Computed values

compound; symmetry; case; method; work function [eV]; measured
Ba3Cu4Sb4; C2/m; (401) surface; r²SCAN; 3.9; -
BaLa3Se4; P63/mmc; (0001) surface; r2SCAN+rVV10; 2.5; -
Nb5Mo; C2/m; (110) surface; r²SCAN; 3.8; -
Sc5Co2 (30-1) surface; C2/c; NSP calculation; r²SCAN; 3.1; -
LaRhIn2 (112) surface; Cmcm; -; r²SCAN; 3.7; -
Hf2ZrC3; P-3m1; (10-12) surface; r²SCAN; 4.1; -
Pd3Te8 (11-20) surface; R-3; -; r²SCAN; 4.8; -
HfTi2 (11-20) surface; P6/mmm; -; r²SCAN; 4.2; -
HgSn3SbP (001) surface; P2_1/m; -; r2SCAN+rVV10; 4.5; -
ordered Ag2Te0.5Se2.5 (001) surface; I4/m; -; r²SCAN; 4.9; -
K3W2N5 (120) surface; I4_1; -; r²SCAN; 3.8; -
CrCo4 (231) surface; I4/m; -; r²SCAN; 4.3; -
Pd4Au (231) surface; I4/m; -; r²SCAN; 5.1; -
ZrTc2 (11-20) surface; P6_3/mmc; -; GGA-PBEsol; 4.3; -
Pd3Pt2; I4/mmm; (107) surface; GGA-PBEsol; 5.4; -
Pd7Ge (110) surface; Fm-3m; -; r²SCAN; 4.7; -
Hf2S3 (131) surface; C2/m; -; r²SCAN; 3.8; -
ZrTa3N6; P21/m; (10-2) surface; r²SCAN; 3.6; -
Cu3Sn; P63/mmc; (10-10) surface; r²SCAN; 4.5; -
LaCo2Ge2 (001) surface; I4/mmm; -; r²SCAN; 2.0; -
Hf3Si; P42/n; (120) surface; r²SCAN; 3.8; -
MoRh2 (210) surface; Pnma; -; r²SCAN; 4.7; -
Zr3BeO (023) surface; Cmcm; -; r²SCAN; 3.8; -
Zr4Cu2In5 (510) surface; C2/m; -; r²SCAN; 4.2; -
MgRh3 (110) surface; Pm-3m; -; r²SCAN; 4.4; -
V2RuOs (211) surface; Fm-3m; -; r²SCAN; 4.1; -
Co2AlSi2; P-3m1; (11-20) surface, no spin; r²SCAN; 5.0; -
DyPdCd2 (170) surface; Cmcm; -; r²SCAN; 3.6; -
Mn5Ga3; P4/mmm; (113) surface; r²SCAN; 4.3; -
NbN (10-11) surface; P-62m; -; r²SCAN; 3.9; NbN (phase not stated): work function = 3.92 eV
MgPtIn (112) surface; Pnma; -; r²SCAN; 4.1; -
Ti3MoIr; Cmcm; (010) surface; GGA-PBEsol; 3.6; -